Calculated properties

rev-vdW-DF2 run on W6Si3CN2 in P2 (remark: doubtful: it includes the strain energy of another functional's geometry) finished: formation enthalpy = -0.02 eV/atom